First-principles data

## 3C-SiC (F-43m), Nb on C's site, charge +1, Nb relaxed off the site, no free-carrier scattering, 1e20 defects/cm³
r2SCAN + T-matrix and Boltzmann transport results
remark: this method missed its lab check on dopants that give free carriers; may not be converged in the phonon mesh
κL (300 K, defect mass perturbation only): 214 W m⁻¹ K⁻¹

## indium gallium zinc oxide (R3m), Al_Ga center, ordered model, q = 0, defect density 1e20 cm⁻³, orientational average
r2SCAN + T-matrix and Boltzmann transport results
remark: this method missed its lab check; the real, disordered material conducts heat much less well
κL (300 K, defect mass perturbation only): 24.2 W m⁻¹ K⁻¹
κL (300 K, defect IFC perturbation only): 24.6 W m⁻¹ K⁻¹

## B4 zinc oxide, Ta_Zn center, charge state +3, free-carrier scattering neglected, defect concentration 1 × 10²⁰ cm⁻³, directionally averaged
PBEsol (partly with r2SCAN force constants) + T-matrix and Boltzmann transport results
remark: the same calculation in r2SCAN missed its lab check on dopants that give free carriers; the defect's scattering is probably a little low
κL (300 K, defect IFC perturbation only): 22.2 W m⁻¹ K⁻¹

## alpha-gallium nitride, Li_Ga center, charge state -2, free-carrier scattering neglected, defect concentration 1 × 10²⁰ cm⁻³, directionally averaged
r2SCAN + T-matrix and Boltzmann transport results
remark: this method missed its lab check on dopants that give free carriers
κL (300 K, defect mass perturbation only): 163 W m⁻¹ K⁻¹